First-principles data

Task: estimate the PBEsol+DMFT result for a (0001) slab of RhCo3 (space group P63/mmc, no. 194) (slab thickness = 6.1 Å).
Answer: maximum PM-phase persistent d-shell moment 1.141 μB, maximum equal-time d-shell moment 1.754 μB and quasiparticle mass enhancement 1/Z 2.627

Task: estimate the PBEsol+DMFT result for an In dopant on a Tl site in NaMoTl2F6 (space group Fm-3m, no. 225) (1/6 substitution).
Answer: maximum PM-phase persistent d-shell moment 2.858 μB and maximum equal-time d-shell moment 2.956 μB

Task: estimate the PBEsol+DMFT result for the neutral vanadium vacancy (site 2 of 2) in Cs2NaVF6 (space group R-3m, no. 166) (40-atom host supercell).
Answer: maximum PM-phase persistent d-shell moment 1.952 μB and maximum equal-time d-shell moment 2.109 μB

Task: estimate the PBEsol+DMFT result for a (110) slab of HfMoO4 (space group I41/amd, no. 141) (slab thickness = 7.0 Å).
Answer: maximum PM-phase persistent d-shell moment 1.848 μB and maximum equal-time d-shell moment 2.180 μB